With r2SCAN+D3(BJ)-ATM, we obtain for Cs<sub>2</sub>KAc<sub>3</sub>Te<sub>6</sub> (C2/m, no. 12) (remark: doubtful: it includes the strain energy of another functional's geometry) a mixing energy relative to CsAcTe<sub>2</sub> and KAcTe<sub>2</sub> in the R-3m structure of 11.59 meV per atom.